compound, symmetry, case, method, remark, result, measured
hexagonal cadmium(II) selenide, -, "substitutional Cu on the Cd site (Cu_Cd), site fraction 1/18", r²SCAN+D3(BJ)-ATM, doubtful: it includes the strain energy of another functional's geometry, substitution energy 1.8 eV, -
YRh2Zn2(100) slab, "P4/mbm, no. 127", d_slab = 10.8 Å, PBEsol, -, work function 4.5 eV, -
Ag4Al3(11-20) slab, "R-3m, no. 166", d_slab = 4.3 Å, SCAN+rVV10, doubtful: it includes the strain energy of another functional's geometry, surface energy 1.3 J/m², -
MoNi2Al, "P4/mmm, no. 123", "substitutional Ti on the Mo site (Ti_Mo), site fraction 1/8", r2SCAN, -, density of states within about 0.4 eV of the Fermi level 0.750 states/eV per atom, -
HfSiC2, "P-4m2, no. 115", "substitutional Ga on the Si site (Ga_Si), site fraction 1/8", r²SCAN+SOC, doubtful: it includes the strain energy of another functional's geometry, substitution energy 1.0 eV, -
L12 TiPt3, "Pm-3m, no. 221", "substitutional W on the Ti site (W_Ti), site fraction 1/8", r²SCAN-L, doubtful: it includes the strain energy of another functional's geometry, substitution energy 3.4 eV, -
GeSi5C5Sn, "Pm, no. 6", "substitutional P on the Sn site (P_Sn), site fraction 1/4", HSE06, doubtful: it includes the strain energy of another functional's geometry, substitution energy -0.8 eV, -
Au5Zn2Al2, C2/m, "(010) surface, 6.5 Å film", GAM, doubtful: it includes the strain energy of another functional's geometry, surface energy 0.8 J/m², -
YbIr2, Fd-3m, "neutral Ir vacancy, 24-atom cell", MGGAC, -, density of states within about 0.4 eV of the Fermi level 0.704 states/eV per atom, -
Hf2Zr2S7Te, Pm, "Cl substituting for S (site 3 of 7), 1 in 14", r²SCAN+D3(BJ), -, lattice constant a 6.361 Å; lattice constant b 3.675 Å; lattice constant c 12.16 Å; mean distance from the doped site to its 3 nearest neighbours 2.674 Å; change in volume per atom -0.470 %, -
FeNbGe2, "P4/nmm, no. 129", -, PBEsol, -, transverse speed of sound in a polycrystal 3.206 km/s; elastic Debye temperature 432.5 K, -
MoRh2Al(110) slab, "P4/mmm, no. 123", d_slab = 4.0 Å, r²SCAN+D3(BJ)+SOC, -, work function 4.7 eV, -
CaLa2Zn, "Immm, no. 71", -, N12, -, formation energy 0.0 eV per atom, -
PdSnSe3, C2/m, "neutral Sn vacancy, 30-atom cell", DD-r²SCANH, -, largest spin moment on one atom 0.426 μB, -
Rb2VF2Cl4(110) slab, "C2/m, no. 12", d_slab = 11.2 Å, LDA+U, doubtful: it includes the strain energy of another functional's geometry, surface energy 0.1 J/m², -
Ti5Ge(010) slab, "Cmmm, no. 65", d_slab = 12.7 Å, LDA+SOC, -, work function 4.8 eV, -
PdAuCuSn2, "P3m1, no. 156", -, MACE-MPA-0 (machine-learned potential), without LO-TO splitting, highest zone-center phonon 177 cm⁻¹, -
HfZr3STe7, P3m1, -, HSE06+D3(BJ), -, density of states within about 0.4 eV of the Fermi level 0.194 states/eV per atom, -
B2 VRu, Pm-3m, "Mn substituting for V, 25% Mn", TM, -, spin polarisation near the Fermi level 24.88 %; net spin moment of the cell 4.658 μB; largest spin moment on one atom 3.286 μB, -
InAlBP3, P3m1, "(11-20) surface, 3.7 Å film", HSE06, -, calculated smallest direct gap 2.268 eV, -
SrTaIr2Al, I-4m2, "(100) surface, 4.2 Å film", PBEsol, -, surface energy 1.6 J/m², -
stannite-type CZGeS, -, "substitutional Mo on the Cu site (Mo_Cu), site fraction 1/10", r2SCAN, -, lattice constant a 5.313 Å; lattice constant c 10.71 Å; mean distance from the doped site to its 4 nearest neighbours 2.299 Å; change in volume per atom 2.075 %, -
ZnTa2O6, P42/mnm, "(001) surface, 9.2 Å film", AM05, -, ionization energy 7.6 eV, -
RbVOBr4, "C2, no. 5", "neutral interstitial H atom (H_i), supercell of 28 atoms", HISS, -, calculated widest gap near the Fermi level 2.250 eV; calculated gap between filled and empty levels 2.250 eV; net spin moment of the cell 1 μB, -
VRh3, "P63/mmc, no. 194", "neutral interstitial N atom (N_i), V-rich case, periodic cell with 24 atoms", r2SCAN, -, formation energy 1.0 eV, -
MgMnIn4S8, "R3m, no. 160", "substitutional Hg on the In site (Hg_In) (4-fold site), site fraction 1/8", HISS, not the ground state, density of states within about 0.4 eV of the Fermi level 0.088 states/eV per atom; spin polarisation near the Fermi level 99.92 %; net spin moment of the cell 9 μB; largest spin moment on one atom 4.599 μB, -
TiNi3Zn2(110) slab, "P4/mmm, no. 123", d_slab = 5.8 Å, GAM, -, work function 4.1 eV, -
ScTeI, "Pmmn, no. 59", "freestanding sheet, 1 layer thick", LDA, -, electron affinity 4.7 eV, -
cadmium(II) telluride (CdTe), "Pnma, no. 62", -, HSE06, -, calculated smallest direct gap 1.698 eV, "CdTe (zinc blende, F-43m): band gap = 1.47 eV (298 K)"
SnGe4Si(010) slab, "Cm, no. 8", "8.2 Å slab, dangling bonds saturated with H", PBEsol, -, surface energy relative to the bulk and H2 molecules 0.303 J/m², -
Zr3NbN4(11-20) slab, "R-3m, no. 166", d_slab = 8.0 Å, optB88-vdW, doubtful: it includes the strain energy of another functional's geometry, surface energy 2.8 J/m², -
MnAlSi, "P4/nmm, no. 129", -, r2SCAN, -, density of states within about 0.2 eV of the Fermi level 0.306 states/eV per atom; spin polarisation near the Fermi level 28.89 %; largest spin moment on one atom 2.257 μB, -